Simulation summary

DFT (r2SCAN) gives NbPdPt (space group Imm2) (on the lattice of NbCoPd) (remark: doubtful: differences from other cells or methods may come from unequal k-meshes, smearings or other settings; without LO-TO splitting) a highest-frequency Γ mode without LO–TO splitting of 225 cm⁻¹.
DFT (PBEsol) predicts that hexagonal Ga₂Sb (space group P6₃/mmc, No. 194) (-1.2% [0001] uniaxial strain) (remark: without LO-TO splitting) has a highest-frequency Γ mode without LO–TO splitting of 139 cm⁻¹.